Computed values

According to r2SCAN+rVV10, a shorted capacitor of wurtzite Al0.86B0.14N (0001) between WSi2(110) electrodes (8 cation planes thick, ordered alloy with zigzag chains of the rarer cation, tetragonal WSi2 strained to fit the film, single domain, planes counted from the interface that the polarization points away from) (remark: not checked against measurements; an interface reacted) has a mean QTAIM charge of the cations in cation plane 7 of 2.37 e and a mean QTAIM charge of the cations in cation plane 8 of 2.24 e. According to r2SCAN meta-GGA, an In atom (bonded to 6 O at 2.09 to 2.35 Å) in a-InGaZnO (In:Ga:Zn = 5:1:6) (pristine structure from quench run 5) (remark: such values missed their lab check, which had only other elements; a learned potential made the glass) has a ¹¹⁵In quadrupolar coupling constant C_Q of -163 MHz and an asymmetry parameter of the nuclear quadrupole interaction of 0.63.